Computed values

| Crystal | Case | Method | Remark | Only thermodynamically stable charge state [e] |
|---|---|---|---|---|
| InSb-I | Pd atom occupying an In lattice site | r²SCAN+rVV10 with HSE06 band edges | a further charge may be stable; this method missed its lab check | 0.00 |